Computed values

According to vdW-DF-C09, GeSi2C2Sn (space group Cm) (remark: doubtful: it includes the strain energy of another functional's geometry) has a formation enthalpy of 0.3 eV/atom.
At the LDA level, a 2D sheet of ordered In0.5Ga0.5S (space group R3m) (1 ML) (remark: doubtful: it includes the strain energy of another functional's geometry) shows a formation enthalpy of -0.6 eV/atom.
At the MACE-MPA-0 (machine-learned potential) level, ordered Si0.5Ge0.5O2 (space group C222_1) shows a formation enthalpy of -2.4 eV/atom.
At the PET-OMat-S (machine-learned potential) level, zinc blende HgS shows a formation enthalpy of -0.1 eV/atom. As measured, HgS (F-43m) has a formation enthalpy of -53.6 kJ/mol (metacinnabar, 298.15 K).